Simulation summary

Calculations on the band of the Hf-Cl stretch of Cl bonded to Hf (one mode per cell) at the reacting site after the step Zn-O-H* + HfCl4 → Zn-O-HfCl3* + HCl (earlier: ZnMe2 binds at O-H and loses Me as CH4, then H2O replaces the grafted group's Me with OH, releasing CH4) on α-cristobalite SiO<sub>2</sub>(101) with a single-silanol density of 4.9 nm⁻² (cell covering 1.6 square nanometres) with r²SCAN+rVV10 (remark: the product may have lower forms; less sure, as it couples to atoms that were held) yield a share of the named motion in the band of 67 %.